DFT results

At the harmonic transition-state theory on rev-vdW-DF2 level, the reaction Al(EtCp)(CH3)2* → Al(CH3)2* + (EtCp)* on Al-terminated Ni2Al3(10-11) (remark: this method missed its lab check on barriers; an adsorbate's ring lies on the surface, and has nearly left its metal) shows a log10 of the forward rate constant in s⁻¹ (200 °C) of 10.3, a log10 of the forward rate constant in s⁻¹ (300 °C) of 10.5 and a log10 of the forward rate constant in s⁻¹ (400 °C) of 10.7.
According to r²SCAN on r²SCAN+rVV10 geometries, a C atom (in C5HF6O2; bonded to O and 2 C; one of 2 alike) of reacted hexafluoroacetylacetone (enol) (split into C5HF6O2 (on Zn) and H (on O)) on hydroxylated ZnO(10-10) surface of wurtzite with 3.0 terminal OH, 3.0 bridging OH and 3.0 H<sub>2</sub>O molecules per nm² (coverage 0.75 per nm²) (remark: other products may be lower; less sure, as electrons probably drifted into a level that the hole pulls down) has a Bader charge of C (with the core hole, counting its charge) of -0.29 e and an adsorbate's gain of Bader electrons with the core hole (which overstates the charge transfer) of 0.24.
At the HSE06 level, a Co interstitial defect in Si (charge 0, spin 1/2, about D3d symmetry, nucleus: Si with 4 Si at 2.36 Å, 5.9 Å from the atom with the most spin, mean of 12 alike) (remark: not HSE06's ground state; the isotropic part lacks core polarization) shows an isotropic ²⁹Si hyperfine coupling a of 4.92 MHz and an axial ²⁹Si hyperfine coupling b (A∥ = a + 2b) of 0.17 MHz.
According to r²SCAN+rVV10 on rev-vdW-DF2 geometries, an ordered monolayer of the carboxylic acid C7H5F9O2 (R-COOH → RCOO* + H*, R = 1H,1H,2H,2H-perfluorohexyl, H* on a surface anion) on bare AlN(10-10) (remark: this kind of calculation missed its lab check) has a packing density with the lowest energy per molecule (out of 2.16, 2.59 and 3.24) of 2.16 molecules/nm².
According to rev-vdW-DF2//r²SCAN+rVV10, the reaction SbH* → Sb* + H* (decomposition of an adsorbed fragment; the group's H moves to a surface Ge atom that is bonded to its site) bridging neighbouring atoms of two dimers in one row (Ge and Ge) on otherwise clean Si(001)-2×1 with a top layer of Ge (2.36 nm² cell) (remark: not checked against measurements; a state with two lone dangling bonds may have a lower, spin-polarized form) has a reaction energy of -0.30 eV.
According to LDA + Kubo-Greenwood on PBEsol geometries, random substitution of molybdenum by chlorine in Mo (space group Im-3m) (3.0 per 100 lattice sites, atoms at rest, averaged over directions) has a residual resistivity of 27.3 μΩ cm and a residual resistivity per defect concentration of 9.1 μΩ cm per % of sites.
According to HSE06 on r²SCAN geometries, a Zn atom (bonded to 4 O; 4.00 Å from the defect) at an O vacancy with one H 2.1 Å away (charge -1; as H on metal; the missing O was bonded to 1 Ga and 2 Zn; the metals nearest to the vacant site are Ga at 1.5 Å, Zn at 1.6 Å, Zn at 1.9 Å, Ga at 3.3 Å and Zn at 3.4 Å) in amorphous In-Ga-Zn-O (In:Ga:Zn = 1:1:4) (remark: such values missed their lab check; a learned potential made the glass; it may ionize in a larger cell; metals trap two of the electrons, and in HSE06 such forms are almost never as stable as charge +1) has a quadrupole coupling C_Q of ⁶⁷Zn of 13.9 MHz.
At the r²SCAN+rVV10//rev-vdW-DF2 level, the decomposition of SiClI<sub>2</sub>* to SiClI* and I* on the Sc/Si-terminated (010) surface of ScSi indexed with c < a < b (remark: the same calculation in rev-vdW-DF2 missed its lab check; further bonds break past the saddle) shows an activation barrier from the adsorbed reactant of 0.05 eV.
According to r²SCAN, an O atom (bonded to 1 In and 2 Zn; to 2 In and 2 Zn without the defect; 2.59 Å from the defect) at an O vacancy (charge +2; the missing O was bonded to 3 In and 1 Zn; nearest metals In at 2.3 Å, Zn at 2.4 Å, In at 2.7 Å, In at 2.8 Å and In at 3.0 Å) in a-In-Zn-O (cation ratio In:Zn = 2:1) (remark: not checked against measurements; a learned potential made the glass; includes a lasting rearrangement of the glass; without the cell's charged background, about 0.2 eV higher per unit of positive charge; with the core hole its sign may differ) has an initial-state O 1s binding-energy shift (relative to its element's mean in the defect-free film) of 0.30 eV and an initial-state O 1s binding-energy shift (relative to the same atom without the defect) of 0.24 eV.
At the HSE06 level, an Ir-for-Ti substitution in tetragonal perovskite BaTiO<sub>3</sub> (remark: the perfect host is probably unstable at 0 K; a charge may not be stable) shows an emission width at 300 K (electron capture at charge +1) of 0.66 eV.
At the r²SCAN+rVV10 level, a Pca2_1 HfO<sub>2</sub>(001) ferroelectric capacitor with RhAl(110) top and bottom electrodes in short circuit (8 cation planes thick, CsCl-type RhAl strained to fit the film, abrupt single-domain model, polarization counted from cubic fluorite, polarized from bottom to top, with one O moved from the film's outermost layer into the electrode at the top interface, one per 79 Å², neutral cell, planes counted from the interface that the polarization points away from) (remark: not checked against measurements; an electrode reconstructed) shows a density of states at the Fermi level in cation plane 7 of 0.0042 per eV per cation and a density of states at the Fermi level in cation plane 8 of 0.081 per eV per cation.
At the PBEsol level, a single magnesium atom on the (100) face of palladium (remark: the same calculation in r2SCAN+rVV10 missed its lab check on barriers) shows a hopping diffusion barrier in the easiest direction of 0.643 eV and a barrier for exchange with a surface atom of 1.154 eV.
According to RPBE//rev-vdW-DF2, the reaction Ru(cymene)(tmm)* → Ru(cyclo[C(CH(CH3)2)CHCHC(CH2)CHCH])(tmm)* + H* on Ru(0001) precovered with 3.8 NH per nm² (1.59 nm² cell, cymene: p-cymene, tmm: trimethylenemethane) has an energy of the transition state less that on the clean surface, both relative to the gas of 0.81 eV.
At the PBEsol level, randomly distributed C interstitials in CoSi (space group P2<sub>1</sub>3) (12.0 per 100 lattice sites, begun with parallel moments) (remark: the interstitials may not be on their most stable site; the lattice partly rebuilt itself on relaxing; a cell changed shape, which a film might not allow; not fully relaxed) shows a density of 6.39 g/cm³ and a volume change from the perfect crystal with as many sites (uncertain by 0.5 points or more) of 10.6 %.
According to rev-vdW-DF2//r²SCAN+rVV10, the reaction Hf(SCH3)3* + F* + CH3SH(g) → Hf(SCH3)4* + HF(g) at a top Hf atom (originally bonded to 6 F; already out on the surface, 6.3 Å from its lattice site) on fluorinated monoclinic HfO2(-111), with 18.3 F per nm² (in a rebuilt form of the surface, 1.31 nm² cell) (remark: not checked against measurements; includes a rearrangement of the surface; the surface has many rebuilt forms, and lower ones may exist; the surface is metastable, as it has a lower form) has a reaction energy of the ligand's uptake of 0.77 eV.
At the PBEsol ΔSCF on r²SCAN+rVV10 geometries level, a C atom (in C2H5; bonded to 2 H and C, and to Ti of the surface; one of 2 alike) of the adsorbed product of the step ZnEt* → Zn* + Et* (earlier: ZnEt2 dissociates at its bond to Et) on pristine TiN(100) (coverage 0.86 per nm²) (remark: its lab check passed, but had no case like this; the product may have lower forms) shows a core-level C 1s binding energy (from the Fermi level, calibrated to one measured line) of 283.31 eV.
According to r²SCAN, a Ga atom (bonded to 5 O; 3.87 Å from the defect) at an O vacancy (charge 0; the missing O was bonded to 4 In; nearest metals In at 1.6 Å, In at 2.2 Å, In at 2.2 Å, In at 2.6 Å and In at 3.6 Å) in a-In-Ga-O (cation ratio In:Ga = 2:1) (remark: not checked against measurements; a learned potential made the glass; with the core hole its sign may differ) has an initial-state Ga 1s binding-energy shift (relative to its element's mean in the defect-free film) of -0.56 eV and an initial-state Ga 1s binding-energy shift (relative to the same atom without the defect) of 0.00 eV.
According to r²SCAN-D4//rev-vdW-DF2, the sublimation 1/2 In2(C8H15N2)2(Et)4(s) → InC12H25N2(g) (C8H15N2 has SMILES CCC(C)N=C1CCC[N-]1) (molecular crystal, space group P21/c, 2 formula units per primitive cell, hypothetical packing copied from the Al analogue) (remark: the same calculation in rev-vdW-DF2 missed its lab check on differences between like compounds; the real compound may be bridged, and far less volatile) has a static sublimation energy (no vibrations) of 111.9 kJ/mol and a sublimation enthalpy at 298 K (estimated as the static energy minus 2RT) of 107.0 kJ/mol.
According to PBE0-D3(BJ)/SMD//B3LYP-D4, the oxidative reaction between the HO<sub>2</sub>⁻ ion and the Si–H bond of SiH(SiH<sub>3</sub>)<sub>2</sub>–H (a molecular model of silicon) in aqueous medium (4 further explicit waters, etchant at 1 mol/L, multistep oxidation) (remark: this method missed its lab check) has a Gibbs energy barrier at 25 °C (largest rise from the reactants or any minimum reached first) of 70.2 kJ/mol and a log10 of the Eyring rate per bond in s⁻¹ (25 °C, 1 mol/L of etchant) of 0.5.
According to PBEsol on HSE06 geometries, a Fe interstitial defect in Ge (at the measured lattice, charge +1, spin 3/2, about C3v symmetry, nucleus: Ge with 4 Ge at 2.43 to 2.44 Å, 4.99 Å from the atom with the most spin) has a net spin on the atom (in its Voronoi cell) of 0.026 electrons.
At the PBEsol on HSE06 geometries level, a Pd-for-Sn substitution in cassiterite (SnO<sub>2</sub>) (charge +1, spin 1/2, about C2v symmetry, nucleus: Sn with 6 O at 2.05 to 2.10 Å, 5.49 Å from the atom with the most spin, mean of 2 alike) shows a net spin on the atom (in its Voronoi cell) of -0.001 electrons.
At the PBEsol on HSE06 geometries level, Nb on Zr's site next to interstitial F in monoclinic ZrO2 (space group P21/c) (charge +1, spin 1/2, about C1 symmetry, nucleus: Zr with 7 O at 2.07 to 2.29 Å and 1 F at 2.25 Å, 2.22 Å from the atom with the most spin) (remark: a lower, rearranged state exists; the isotropic part is numerically unsure by about 3 MHz; the isotropic part lacks core polarization) shows an isotropic ⁹¹Zr hyperfine coupling a of 2.55 MHz.
At the LDA on r²SCAN+rVV10 geometries level, a shorted capacitor of polar (Pca21) Hf0.5Zr0.5O2 (111) between Ir(111) electrodes (6 cation planes thick, ordered alloy, fcc Ir strained to fit the film, abrupt single-domain model, polarization counted from cubic fluorite, with 1/2 N added for each outermost cation at its top interface, polarized away from the top interface) (remark: not checked against measurements) shows a shift of the top interface's electron barrier from the stoichiometric interface's of 0.63 eV.
According to PBEsol + dilute-defect thermodynamics with r²SCAN vibrations, Mo on Si's site in MoSi2 (space group I4/mmm) (remark: not checked against measurements; may not be converged with the cell's size) has a log10 of the equilibrium concentration per lattice site at 400 °C (stoichiometric crystal) of -33.1, a log10 of the equilibrium concentration per lattice site at 400 °C (0.2 at.% excess Mo) of -2.7 and a log10 of the equilibrium concentration per lattice site at 400 °C (0.2 at.% excess Si) of -54.9.
At the HSE06 ΔSCF on r²SCAN+rVV10 geometries level, a surface Ti atom (bonded to 5 O, and to C of the adsorbate; 0.9 Å below the adsorbate-free surface's top heavy atom) beside the adsorbed product of the step InMe3 → InMe2* + Me* on clean (110) face of TiO<sub>2</sub> in the rutile structure (coverage 0.87 per nm²) (remark: its lab check passed, but had no case like this; the product may have lower forms; less sure, as electrons probably drifted into a level that the hole pulls down; less sure for a transition metal in a compound) shows a core-level Ti 2p3/2 binding-energy shift (relative to the substrate's own line) of -0.57 eV.
According to r²SCAN on r²SCAN+rVV10 geometries, a freestanding (111)-oriented cubic fluorite CeO<sub>2</sub> (Fm-3m) film 6 cation layers thick (1×2 cell, bare, doped with 2 Y for Ce and 1 O vacancy per 102 Å² cell, dopants in the outermost cation layer) (remark: the same calculation in r2SCAN+rVV10 missed its lab check) has a segregation energy from the film's middle (negative if favorable) of -0.013 eV per Y.
According to transition-state theory on r²SCAN+rVV10, the etch step (*N)3Si(OH) + H2O(g) → (*N)2Si(OH)2 + *NH (H2O breaking the Si-N back bond, with a neighbouring group of the surface as the proton's relay) on β-Si<sub>3</sub>N<sub>4</sub>(10-10) slab capped with 4.5 NH<sub>2</sub>/nm² and 4.5 NH/nm² (1.32 nm² cell) (remark: this method missed its lab check on barriers) has a log10 of the rate of crossing the barrier in s⁻¹ (from the gas at 1 Torr, per free site, 25 °C) of -34.2, a log10 of the rate of crossing the barrier in s⁻¹ (from the gas at 1 Torr, per free site, 250 °C) of -18.9, a log10 of the rate of crossing the barrier in s⁻¹ (from the gas at 1 Torr, per free site, 600 °C) of -10.6, a log10 of the rate constant of crossing the barrier in s⁻¹ (from the adsorbed state, 25 °C) of -33.4, a log10 of the rate constant of crossing the barrier in s⁻¹ (from the adsorbed state, 250 °C) of -14.0 and a log10 of the rate constant of crossing the barrier in s⁻¹ (from the adsorbed state, 600 °C) of -3.8.
At the HSE06 at r²SCAN's lattice level, a Ga-for-Al substitution adjacent to a Si-for-Al substitution in theta-Al<sub>2</sub>O<sub>3</sub> (charge +1, C1 symmetry, atom: the defect's Si, with 4 O as neighbours) shows a single-atom (Einstein) wavenumber (stiffest axis, with all other atoms held) of 688 cm-1.
According to HSE06//r²SCAN+rVV10, the reaction HF(g) → HF(surface, split or whole) on GaN(0001) at θ(F) = 0.75 ML with respect to top-layer Ga, with 1.0 × 10¹⁴ HF cm⁻² adsorbed (1.05 nm² cell) (remark: not checked against measurements; the polar slab has an unscreened field) has a mean reaction energy (from zero up to this coverage) of -0.88 eV.
At the r²SCAN+rVV10 level, a Re-for-Zn substitution in ordered Mg<sub>0.5</sub>Zn<sub>0.5</sub>Se (space group P-4m2) (an ordered alloy) (remark: the spin is unsure) shows a local moment on the Re atom (charge +2, in its PAW sphere) of 0.76 μB and a local moment on the Re atom (charge -1, in its PAW sphere) of 3.18 μB.
At the HISS level, C_O with added H near the a-SiO<sub>2</sub>/a-InGaZnO<sub>4</sub> interface (1.2 Å into the amorphous SiO2 from interface 1) (remark: one site in one model; a metastable level in HSE06; the passivant doesn't stay bonded at the defect; the defect moves or rebonds away from this site; includes a wider rearrangement of the stack; an unsure charge correction; the same calculation in HSE06 missed its lab check) shows a transition level above valence band of amorphous InGaZnO4 (+5/+4) of 3.51 eV.
According to r²SCAN+rVV10, the band of the rock of CH3 bonded to Ga (mixed with the rock of CH3 bonded to Ir; the highest in wavenumber of 3 such; one mode per cell) at the reacting site after the step GaMe3 → GaMe2* + Me* on clean Ir(111) (1.0 nm² cell) (remark: not checked against measurements; the product may have lower forms) has an infrared intensity (per cell, field normal to the surface) of 19 km/mol.